tetragonal Si3Ge(112) [diamond structure (110)]/tetragonal CuGaS2(110) heterojunction by r2SCAN+rVV10 with dielectric-dependent hybrid r2SCAN band edges (remark: not checked against measurements) → conduction band step from CuGaS2 to Si3Ge -0.41 eV
18H-SiC in P3m1 by r2SCAN (remark: signs depend on the cell's orientation) → linear electro-optic coefficient r33 -0.15 pm/V
α-NaSbS2 by r2SCAN → u_rms(Sb) along b at 298 K 0.120 Å
Ti2NiIrCu2Al2 in P-4m2, 193Ir Mössbauer spectrum by r2SCAN → Ir quadrupole splitting 0.23 mm/s, principal EFG component V_zz at the Ir site 1.46 ×10²¹ V/m², EFG asymmetry parameter η at the Ir site 0.00